DFT results

Within LAK on r2SCAN geometries, an O atom (bonded to 2 In and 2 Zn; 3.11 Å from the defect) at an O vacancy holding one H (charge -1; as H on metal; the missing O was bonded to 1 In and 2 Zn; nearest metals Zn at 1.9 Å, In at 2.2 Å, Zn at 2.4 Å, Ga at 3.0 Å and Zn at 3.5 Å) in am-InGaZnO4 (remark: such values missed their lab check; a learned potential made the glass; metals trap two of the electrons, and in HSE06 such forms are almost never as stable as charge +1) is found to have a ¹⁷O quadrupolar coupling constant C_Q of 3.20 MHz.